Simulation summary

CH₃ on silicon-terminated tetragonal MoSi₂(112) with a pre-existing (CH₃)₃CN coverage of 2.4 per nm², 1.65 nm² cell by rev-vdW-DF2 => shortest bond from adsorbate C to surface Si 1.94 Å, C-H bond length within the adsorbate 1.10 Å
CpH adsorbed on Ni-terminated δ-Ni2Si(100) (axes b < a < c) precovered with 15.3 Si per nm², 1.05 nm² cell by rev-vdW-DF2 => shortest bond from adsorbate C to surface Si 1.98 Å, longest C-C bond length within the adsorbate 1.54 Å